DFT results

With r2SCAN+rVV10, we obtain for a Ga atom (in C2H6Ga; bonded to 2 C, and to 2 O of the surface) of the adsorbed product of the step O-H* + GaMe3 → O-GaMe2* + CH4 on hydroxylated anatase TiO2(001) slab with 4.7 terminally bound OH per nm² of surface (0.78 nm⁻² coverage) (remark: the real surface's full reconstruction is left out; the product may have lower forms) a d_min(Ga–C) of 1.94 Å, a largest bond length d(Ga–C) of 1.95 Å, a minimum adsorbate–substrate bond length d(Ga–O) of 1.97 Å, a d_max(Ga–O_surf) of 2.05 Å and a height relative to the topmost heavy atom of the surface before adsorption of 1.2 Å.